First-principles data

We ran r²SCAN on the (001) face of TbZr2Ru3 (P4/mmm) (alternative termination) and found that its surface energy per unit area is 2.08 J/m^2. When Ag2MgSnS4 (I-4) is calculated with HSE06, the calculated E_g (direct) is 1.93 eV. We ran r²SCAN on the (211) surface of Ir5Si4 (P4/m) and found that its work function Φ is 5.11 eV. We ran r2SCAN+U on CuVO3 (Pnma) and found that its bulk elastic modulus is 53 GPa. We ran the study of a defect (r2SCAN, against HSE06's band edges) on a H interstitial defect (H_i) in RbK2Tl2In2I7 (I4/mmm) and found that its defect formation energy of interstitial hydrogen in the +1 charge state for E_F at the top of the valence band is 0.99 eV. When MgBe4Se5 (I-4) is calculated with r2SCAN+rVV10, the magnetic moment is 0.00 μB/atom. When Zr2Be15Al2 (R-3m) is calculated with r²SCAN, the cell volume per atom is 10.2 Å³ per atom. We ran r²SCAN on ZrCoNi4 (F-43m) and found that its current spin polarization (I_maj − I_min)/(I_maj + I_min) is -25 %, its minimum plasma frequency over all directions is 3.43 eV, its maximum directional plasma frequency ω_p,max is 3.43 eV, its resistivity–mean free path product is 13.6 10⁻¹⁶ Ω m², its ρλ figure of merit along the optimum axis is 13.6 10⁻¹⁶ Ω m² and its ρ_0λ along the worst transport axis is 13.6 10⁻¹⁶ Ω m². We ran HSEsol on LiMg26Se26At (F-43m) and found that its calculated E_g is 3.27 eV. We ran r2SCAN+U on MnTi3O8 (P2) and found that its formation energy from the elements is -2.91 eV per atom. We ran r²SCAN on Os2GeSi2 (Pbcn) and found that its formation energy from the elements is -0.28 eV per atom. When Gd8RhTa7O30(O2) (C2) is calculated with r²SCAN, the shear modulus is 67 GPa and the Young's modulus is 177 GPa. We ran r2SCAN+U+rVV10 on Fe2O(NO3)4 (C2) and found that its cell volume per atom is 13.0 Å³ per atom. We ran derived from a search for surface states (r2SCAN+rVV10) on CdBeSe2 (Pna21) (remark: may differ on a face or cut of like energy) and found that its semilocal E_g(surface)/E_g(bulk) is 100 %. When the (001) face of ordered AgSe0.5S0.5 (I-42d) is calculated with r²SCAN, the work function Φ is 5.89 eV. When ErPdAs (F-43m) is calculated with r²SCAN, the formation energy from the elements is -1.23 eV per atom. When ordered Ba0.75Ca0.25Al2 (Pmma) is calculated with r²SCAN, the cell volume per atom is 26.1 Å³ per atom. We ran r2SCANh on La3AuMo6O24 (P1) and found that its magnetic moment is 0.00 μB/atom. When Mn8CoNiPt6 (P42/mcm) is calculated with r²SCAN, the formation energy from the elements is -0.58 eV per atom. We ran r²SCAN on Be4TaN4 (P63/mmc) and found that its magnetic moment is 0.00 μB/atom. When the (100) surface of Ba16GdSc15O40 (Pm) is calculated with r²SCAN, the surface energy per unit area is 0.89 J/m^2. When Ta5Ni6Sn6 (Cm) is calculated with r²SCAN, the formation energy from the elements is -0.23 eV per atom. When HgW2Se2S2 (R-3m) is calculated with r²SCAN, the formation energy from the elements is -0.63 eV per atom. When Ga15PbSnSb15 (R3m) is calculated with r2SCAN+rVV10, the cell volume per atom is 29.0 Å³ per atom.